Computed values

Crystal & System & Functional & Remark & Result \\
\hline
Ga-Zn-O in the amorphous phase (Ga:Zn at. ratio 1:1) & Ga atom (bonded to 4 O; 3.29 Å from the defect) at interstitial H (charge -1; as a hydroxyl; nearest metals Zn at 2.5 Å, Zn at 2.6 Å, Zn at 3.0 Å, Ga at 3.0 Å and Zn at 3.2 Å) & DFT (r2SCAN) & such values missed their lab check; a learned potential made the glass; metals trap two of the electrons & quadrupole coupling C_Q of ⁷¹Ga 7.3 MHz; field-gradient asymmetry η 0.88 \\
amorphous mixed oxide of indium, gallium and zinc in the atomic proportions 2:1:2 & O atom (bonded to 2 Ga and 2 Zn; 3.55 Å from the defect) at an O vacancy holding one H (charge -1; as H on metal; the missing O was bonded to 1 In, 1 Ga and 1 Zn; nearest metals Ga at 1.8 Å, Zn at 1.9 Å, Zn at 2.5 Å, In at 2.7 Å and Ga at 3.6 Å) & DFT (r2SCAN) & such values missed their lab check; a learned potential made the glass; it may ionize in a larger cell; metals trap two of the electrons, and in HSE06 such forms are almost never as stable as charge +1; the sign means little, as η is near 1 & quadrupole coupling C_Q of ¹⁷O 2.39 MHz; field-gradient asymmetry η 0.97 \\
gas-phase reaction InH3(py) → InH3 + pyridine & py: pyridine & a collision-limit estimate on ωB97M-V//PBE0-D3(BJ) & not checked against measurements & log10 of an upper bound on the high-pressure rate constant in s⁻¹ (200 °C) 7.9; log10 of an upper bound on the high-pressure rate constant in s⁻¹ (300 °C) 9.4; log10 of an upper bound on the high-pressure rate constant in s⁻¹ (400 °C) 10.5 \\
gaseous Cr(C2Me2)(CO)4 & name: (2-butyne)tetracarbonylchromium & ωB97M-V//ωB97X-D3(BJ) & - & change in the cation's energy on relaxing from the neutral's geometry -0.38 eV; change in the anion's energy on relaxing from the neutral's geometry -0.35 eV \\